First-principles data

Compound & Symmetry & Case & Theory & Result \\
\hline
Ca$_4$(CN$_2$)N$_2$ & Pnma & V$_{\mathrm{Ca}}$ center, 4c site (0.38, 0.25, 0.88), most favorable growth conditions for this defect & r²SCAN with HSE06 band edges & formation energy with Fermi level at valence band top (charge +2) 1.51 eV \\
Hf$_4$AuC$_2$As & P$\bar{6}$m2 & Au-197 Moessbauer spectrometry & DFT (r2SCAN) & quadrupole splitting (Au) -4.18 mm/s; field gradient Vzz (Au) -39.5 ×10²¹ V/m²; field gradient's asymmetry (Au) 0.00 \\
La$_2$RuAuIn & P2$_1$/m & Au-197 Moessbauer spectrometry & DFT (r2SCAN) & quadrupole splitting (Au) 2.50 mm/s; field gradient Vzz (Au) 20.7 ×10²¹ V/m²; field gradient's asymmetry (Au) 0.96 \\
Ba2LaInS5 & Cmc21 & - & r²SCAN+rVV10 & rms displacement along one axis at 298 K (Ba) 0.104 Å; rms displacement along one axis at 298 K (La) 0.097 Å; rms displacement along one axis at 298 K (In) 0.126 Å; rms displacement along one axis at 298 K (S) 0.106 Å \\
silver titanium molybdenum oxide AgTiMoO6 & P1 & - & r²SCAN shifted to the HSE06 gap & direct absorption at 589 nm 56 per μm \\
Pd$_2$PtCu$_3$ & Cmmm & - & DFT (r2SCAN) & field gradient Vzz (Pt) 0.75 ×10²¹ V/m²; field gradient's asymmetry (Pt) 0.80 \\
KCo(SeO$_4$)$_2$ & C2/m & - & r²SCAN+U shifted to the HSE06 gap & refractive index at 589 nm 1.92 \\
BaInOsO$_6$ & P312 & Os-189 Moessbauer spectrometry & DFT (r2SCAN) & quadrupole coupling (Os) -27.99 mm/s; field gradient Vzz (Os) -39.3 ×10²¹ V/m²; field gradient's asymmetry (Os) 0.21 \\
zinc monosulfide & P3m1 & holes & r²SCAN with spin–orbit coupling & highest power factor over relaxation time (600 K) 25 ×10¹⁰ W/(m K² s); highest power factor over relaxation time (900 K) 44 ×10¹⁰ W/(m K² s) \\
Sr$_5$Bi$_2$Te$_2$S$_6$ & P$\bar{3}$m1 & electrons as charge carriers & HSE06 with spin–orbit coupling & highest power factor over relaxation time (300 K) 1.9 ×10¹⁰ W/(m K² s); highest power factor over relaxation time (600 K) 3.4 ×10¹⁰ W/(m K² s); highest power factor over relaxation time (900 K) 5.2 ×10¹⁰ W/(m K² s) \\
MnZr2TiS6 & R3 & - & DFT (r2SCAN) & elastic constant (C15) 2.6 GPa \\
Ba$_3$La$_2$(CO$_3$)$_5$F$_2$ & C2/m & calculated at 300 K & DFT (r2SCAN) & frequency below which heat is carried (90%) 154 cm-1 \\
La$_2$NiPdO$_6$ & C2/m & - & DFT (r2SCAN) & Curie Weiss temperature -122 K; fastest magnon speed 24 km/s; slowest magnon speed 17 km/s \\
Ba$_5$Hf$_4$S$_{13}$ & I4/mmm & holes & HSE06 with spin–orbit coupling & highest power factor over relaxation time (300 K) 16 ×10¹⁰ W/(m K² s); highest power factor over relaxation time (600 K) 28 ×10¹⁰ W/(m K² s); highest power factor over relaxation time (900 K) 39 ×10¹⁰ W/(m K² s) \\
TiNbMnRh & P4mm & - & r²SCAN with spin–orbit coupling & orbital moments (spins along c, Nb) -0.006 μB; orbital moments (spins along c, Mn) 0.006 μB; orbital moments (spins along c, Rh) 0.007 μB; orbital moments (spins along a, Nb) 0.000 μB \\
RbIn(SeO$_4$)$_2$ & R$\bar{3}$ & calculated at 300 K & DFT (r2SCAN) & frequency below which heat is carried in 100 nm grains (50%) 48 cm-1 \\